First-principles data

| compound | space group | theory | remark | result |
|---|---|---|---|---|
| C10H8N2O3S | P-1 | r²SCAN+rVV10 | - | average atomic basin volume of carbon from Bader analysis 9.9 Å³; average atomic basin volume of hydrogen from Bader analysis 5.2 Å³; average atomic basin volume of oxygen from Bader analysis 17.5 Å³; average atomic basin volume of nitrogen from Bader analysis 13.9 Å³; average atomic basin volume of sulfur from Bader analysis 5.0 Å³ |
| Pd4Ag3Sb | I4/mmm | r2SCAN | - | ρλ product along the least favorable axis 18.0 ×10⁻¹⁶ Ω m² |
| Mg2VIr3 | Cmmm | r2SCAN | - | density of states at the Fermi energy including spin-orbit interaction 0.25 per eV per atom; cohesive energy with SOC 5.05 eV atom⁻¹ |
| hafnium tantalum boride (Hf3TaB4) | Pm | r2SCAN | - | shear modulus 187 GPa; Young's modulus 439 GPa; negative ratio of transverse to axial strain 0.17; calculated density 12.7 g/cm³; bulk modulus under hydrostatic loading 222 GPa; elastic anisotropy (universal index) 0.13 |
| Zn11In3 intermetallic | Immm | r2SCAN | - | average QTAIM charge of Zn -0.08 e; average QTAIM charge of In 0.28 e |
| Cu2Au4ZnIn intermetallic | R-3m | r2SCAN | - | ε″ (interband, 0.5 eV) 75; ε″ (interband, 0.75 eV) 28; ε″ (interband, 1 eV) 10; ε″ (interband, 1.25 eV) 5.2; ε″ (interband, 1.5 eV) 3.1; ε″ (interband, 2 eV) 3.5 |
| YVN2 | P63/mmc | HSE06 | - | calculated bandgap energy 0.87 eV |
| La2SiO4Se | Pbcm | r2SCAN | - | effective mass of electrons 6.70 m0 |
| rubidium potassium iridium oxide (RbK2IrO2) | Pnnm | HSE06 | - | calculated minimum vertical gap between the valence and conduction bands 2.75 eV |
| Ba6Rh2Au | P-31m | r2SCAN | - | ΔH_f -0.34 eV atom⁻¹ |
| Co2PdZn8 | Immm | r2SCAN | - | average atomic basin volume of cobalt from Bader analysis 13.3 Å³; average atomic basin volume of palladium from Bader analysis 17.6 Å³; average atomic basin volume of zinc from Bader analysis 13.1 Å³ |
| francium chloride (FrCl4) | P1 | r²SCAN+rVV10 | - | energy separation between the two highest valence bands 0.03 eV |
| Bi2ScO4I | P4/mmm | r2SCAN | - | density-of-states mass of conduction electrons 0.25 m0; 300 K effective density of conduction-band states N_C 3.1e+18 per cm³; energy separation to the next conduction band 1.56 eV; hole mass 0.66 m0; hole DOS effective mass 3.1 m0; N_v at room temperature 1.4e+20 per cm³ |
| SrYBi intermetallic | I4/mmm | r²SCAN+rVV10 | - | perceptual lightness L* 66; a* (CIELAB colour) -5; CIE 1976 b* coordinate -8; C*_ab 9 |
| ordered LaSe0.5S0.5 | R-3m | r²SCAN+rVV10 | - | optical reflectivity R at 450 nm 18 %; optical reflectivity R at 550 nm 20 %; optical reflectivity R at 633 nm 57 %; optical reflectivity R at 650 nm 62 % |
| scandium rhodium antimonide (Sc6RhSb2) | P-62m | r2SCAN | metallic, and in good metals electrons carry most of the heat | Pugh ratio (K/G) 1.82; speed of sound (longitudinal) 5.25 km s⁻¹; transverse sound velocity 2.96 km s⁻¹; Debye sound velocity v_D 3.29 km s⁻¹; T_Debye 348 K; minimum lattice thermal conductivity κ_min 0.78 W/(m·K) |
| FeCo2AuN | P4/mmm | r2SCAN | - | ρλ product along the least favorable axis 16.9 ×10⁻¹⁶ Ω m²; transport spin polarization P_t 10 % |
| strontium palladium aluminum germanide (Sr2Pd3AlGe4) | P-4m2 | r2SCAN | - | perceptual lightness L* 77; a* (CIELAB colour) 1; CIE 1976 b* coordinate 18; C*_ab 18 |
| SrCuZrS3 | Cmcm | HSE06 | - | largest absolute integrated magnetization in any Zr atomic sphere 0.50 μB |
| LiSb3O8 | P21/c | r2SCAN | - | C46 31.0 GPa |
| scandium tin bismuth telluride (Sc6Sn2BiTe3) | C2/m | r²SCAN+rVV10 | - | interband ε_2 averaged over 800–2500 nm 13 |
| Tl2Rh2USe6 | C2/m | r²SCAN+rVV10 | - | total magnetic moment per atom 0.18 μB/atom |
| WMoCr intermetallic | P3m1 | r2SCAN | - | plasma frequency 5.89 eV; root-mean-square Fermi velocity 6.65 ×10⁵ m/s; product of electrical resistivity ρ and carrier mean free path λ 9.90 ×10⁻¹⁶ Ω m²; min. plasma freq. 5.79 eV; ħω_p (max) 6.09 eV; resistivity × MFP along the best axis 9.22 ×10⁻¹⁶ Ω m² |
| Tm2Te4SO14 | P-1 | r2SCAN | - | d_NN(S–O) 1.47 Å; d_NN(Te–O) 1.84 Å; d_NN(Tm–O) 2.12 Å |